First-principles data

[PBEsol] ordered KTa0.75Nb0.25O3 in Im-3m, no. 229: mean atomic volume = 12.7 Å³ per atom
[r2SCAN] Mg6Te5S in P31m, no. 157: average κL at 300 K = 7.981 W/mK, lattice thermal conductivity perpendicular to the c axis at 300 K = 7.755 W/mK, lattice thermal conductivity parallel to c (300 K) = 8.433 W/mK, isotopically pure lattice thermal conductivity κ_pure at 300 K, averaged over x, y and z = 8.290 W/mK
[r2SCAN+D3(BJ)-ATM] Ba4AsBiO in I4mm, no. 107: calculated E_gap = 0.91 eV
[r2SCAN] Mg2Cd5STe6 in R3m, no. 160, +2.4% biaxial strain parallel to (0001) (remark: without LO-TO splitting): highest optical phonon frequency at Γ = 358 cm⁻¹